First-principles data

| Compound | Space group | Case | Method | Remark | Result |
|---|---|---|---|---|---|
| antiferrodistortive SrTiO₃ | - | titanium-site ruthenium, total magnetic moment 3 μB for q = +1 and 2 μB for q = 0 | HISS | depends on the cell's size; may include a distortion of the host itself; such values missed their lab check | Eem for electron capture at q = +1 (vertical, if radiative) 0.92 eV; vertical optical transition energy for electron ionization at q = 0 2.90 eV; vertical transition energy for radiative hole capture, initial charge state 0 1.16 eV; vertical absorption energy for exciting a valence band electron to the defect at charge +1 3.13 eV |
| BN | F-43m | interstitial N, net spin 1 μB at charge 0 and 0 μB at charge -1 | HISS | such values missed their lab check | Eem for electron capture at q = 0 (vertical, if radiative) 2.17 eV; vertical optical transition energy for electron ionization at q = -1 3.61 eV; vertical transition energy for radiative hole capture, initial charge state -1 3.05 eV; vertical absorption energy for exciting a valence band electron to the defect at charge 0 4.49 eV |
| beta-Si₃N₄ | - | silicon-site carbon, total magnetic moment 1 μB for q = +1 and 0 μB for q = 0 | HSE06 | such energies were too low in their lab check | Eem for electron capture at q = +1 (vertical, if radiative) 3.65 eV; vertical absorption energy for exciting a valence band electron to the defect at charge +1 2.11 eV |
| alpha-Al₂O₃ | R-3c | silver at an interstitial site, total magnetic moment 1 μB for q = +2 and 0 μB for q = +1 | HSE06 | the same atoms are lower as another defect; such energies were too low in their lab check | Eem for electron capture at q = +2 (vertical, if radiative) 4.85 eV; vertical optical transition energy for electron ionization at q = +1 7.44 eV; vertical transition energy for radiative hole capture, initial charge state +1 0.67 eV; vertical absorption energy for exciting a valence band electron to the defect at charge +2 3.27 eV |
| cubic Y₂O₃ | - | yttrium-site silicon, at the Y site with 6 O neighbors (average distance 2.28 Å), spin moment 1 μB in the +2 charge state and 0 μB in the +1 charge state | r2SCAN | such energies were too low in their lab check | Eem for electron capture at q = +2 (vertical, if radiative) 3.55 eV |
| monoclinic ZrO₂ | - | zirconium-site manganese, total magnetic moment 3 μB for q = 0 and 4 μB for q = -1 | HSE06 | the host also self-traps holes; such energies were too low in their lab check | vertical transition energy for radiative hole capture, initial charge state -1 0.65 eV; vertical absorption energy for exciting a valence band electron to the defect at charge 0 3.27 eV |
| anatase TiO2 | I41/amd | Fe on Ti's site, net spin 3 μB at charge +1 and 4 μB at charge 0 | r2SCAN | the same atoms are lower as another defect; the host also self-traps holes; such energies were too low in their lab check | vertical transition energy for radiative hole capture, initial charge state 0 0.09 eV; vertical absorption energy for exciting a valence band electron to the defect at charge +1 1.84 eV |
| Si | - | gold substitutional adjacent to a sulfur substitutional, total magnetic moment 1 μB for q = 0 and 0 μB for q = -1 | HISS | such values missed their lab check | Eem for electron capture at q = 0 (vertical, if radiative) 0.09 eV; vertical optical transition energy for electron ionization at q = -1 0.39 eV; vertical transition energy for radiative hole capture, initial charge state -1 1.03 eV; vertical absorption energy for exciting a valence band electron to the defect at charge 0 1.33 eV |
| β-Ga2O3 | C2/m | N on O's site next to interstitial H, on the O site with 3 Ga neighbours at a mean 1.87 Å, net spin 1 μB at charge +1 and 0 μB at charge 0, in a metastable form at charge 0 | HISS | one charge is never the lowest (negative U); such values missed their lab check | Eem for electron capture at q = +1 (vertical, if radiative) 0.84 eV; vertical optical transition energy for electron ionization at q = 0 3.23 eV |
| hexagonal La₂O₃ | - | oxygen-site nitrogen, total magnetic moment 0 μB for q = +7 and 1 μB for q = +6, metastable configuration at q = +6 | HSE06 | it has rearranged away from the named sites; one charge is never the lowest (negative U); an unsure charge correction; such energies were too low in their lab check | Eem for electron capture at q = +7 (vertical, if radiative) 0.38 eV; vertical optical transition energy for electron ionization at q = +6 2.70 eV |
| cubic BAs | - | boron-site nickel, total magnetic moment 2 μB for q = -1 and 1 μB for q = -2 | HISS | such values missed their lab check | Eem for electron capture at q = -1 (vertical, if radiative) 0.24 eV; vertical optical transition energy for electron ionization at q = -2 0.51 eV; vertical transition energy for radiative hole capture, initial charge state -2 1.63 eV; vertical absorption energy for exciting a valence band electron to the defect at charge -1 1.91 eV |
| AlN | - | nitrogen-site antimony, total magnetic moment 1 μB for q = +5 and 0 μB for q = +4, metastable configuration at q = +4 | DD-r2SCAN | one charge is never the lowest (negative U); the spin is unsure; an unsure charge correction; such values missed their lab check | Eem for electron capture at q = +5 (vertical, if radiative) 4.10 eV; vertical absorption energy for exciting a valence band electron to the defect at charge +5 2.55 eV |
| ZnO | - | zinc-site lead, total magnetic moment 0 μB for q = +2 and 1 μB for q = +1 | HSE06 | such energies were too low in their lab check | Eem for electron capture at q = +2 (vertical, if radiative) 0.62 eV; vertical optical transition energy for electron ionization at q = +1 2.34 eV; vertical transition energy for radiative hole capture, initial charge state +1 0.20 eV; vertical absorption energy for exciting a valence band electron to the defect at charge +2 1.93 eV |
| rhombohedral LaAlO₃ | - | aluminum vacancy, total magnetic moment 1 μB for q = -2 and 0 μB for q = -3 | r2SCAN | one charge is never the lowest (negative U); such energies were too low in their lab check | Eem for electron capture at q = -2 (vertical, if radiative) 3.61 eV; vertical absorption energy for exciting a valence band electron to the defect at charge -2 0.78 eV |
| ordered Hf₀.₅Zr₀.₅O₂ | Pc | hafnium-site gold, total magnetic moment 1 μB for q = -2 and 0 μB for q = -3 | HSE06 | it has rearranged away from the named sites; the host also self-traps holes; such energies were too low in their lab check | vertical transition energy for radiative hole capture, initial charge state -3 1.61 eV; vertical absorption energy for exciting a valence band electron to the defect at charge -2 4.74 eV |
| GaAs | - | tungsten at an interstitial site, total magnetic moment 3 μB for q = +3 and 2 μB for q = +2 | r2SCAN | one charge would lose its carrier to a band; such energies were too low in their lab check | Eem for electron capture at q = +3 (vertical, if radiative) 0.95 eV |
| diamond-cubic Ge | Fd-3m | C on Ge's site next to N on Ge's site, net spin 1 μB at charge 0 and 0 μB at charge -1 | DD-r2SCAN | such values missed their lab check | Eem for electron capture at q = 0 (vertical, if radiative) 0.25 eV; vertical optical transition energy for electron ionization at q = -1 0.48 eV; vertical transition energy for radiative hole capture, initial charge state -1 0.22 eV; vertical absorption energy for exciting a valence band electron to the defect at charge 0 0.45 eV |
| α-quartz SiO₂ | P3₂21 | oxygen-site carbon adjacent to the oxygen vacancy, total magnetic moment 0 μB for q = +2 and 1 μB for q = +1 | HISS | an unsure charge correction; such values missed their lab check | Eem for electron capture at q = +2 (vertical, if radiative) 5.92 eV; vertical optical transition energy for electron ionization at q = +1 8.53 eV; vertical transition energy for radiative hole capture, initial charge state +1 0.44 eV; vertical absorption energy for exciting a valence band electron to the defect at charge +2 3.05 eV |
| rutile SnO₂ | P4₂/mnm | tin-site vanadium, total magnetic moment 0 μB for q = +1 and 1 μB for q = 0 | DD-r2SCAN | such values missed their lab check | Eem for electron capture at q = +1 (vertical, if radiative) 1.36 eV; vertical optical transition energy for electron ionization at q = 0 3.51 eV; vertical transition energy for radiative hole capture, initial charge state 0 0.48 eV; vertical absorption energy for exciting a valence band electron to the defect at charge +1 2.63 eV |
| wurtzite GaN | P63mc | Ge on Ga's site next to interstitial N, net spin 1 μB at charge +1 and 0 μB at charge 0 | DD-r2SCAN | such values missed their lab check | Eem for electron capture at q = +1 (vertical, if radiative) 0.87 eV; vertical optical transition energy for electron ionization at q = 0 2.48 eV; vertical transition energy for radiative hole capture, initial charge state 0 1.21 eV; vertical absorption energy for exciting a valence band electron to the defect at charge +1 2.82 eV |
| CdTe | - | cadmium-site silver, total magnetic moment 1 μB for q = 0 and 0 μB for q = -1 | HISS | such values missed their lab check | Eem for electron capture at q = 0 (vertical, if radiative) 1.57 eV; vertical absorption energy for exciting a valence band electron to the defect at charge 0 0.27 eV |
| bixbyite In₂O₃ | Ia-3 | indium-site ruthenium, at the In site with 6 O neighbors (average distance 2.18 Å), spin moment 3 μB in the +2 charge state and 2 μB in the +1 charge state | HSE06 | such energies were too low in their lab check | Eem for electron capture at q = +2 (vertical, if radiative) 0.55 eV; vertical optical transition energy for electron ionization at q = +1 1.98 eV |